RPBE predicts that P substituting for Cu at the Σ5 (310)[001] symmetric tilt grain boundary in fcc Cu (one P atom per 0.20 nm² of boundary, pulled along its normal at 0 K with the lateral lattice held, 40-site bicrystal 3.6 Å across at its narrowest with boundaries 12 Å apart) (remark: not checked against measurements) has a change in the ideal tensile strength from the clean boundary's of -27.7 %.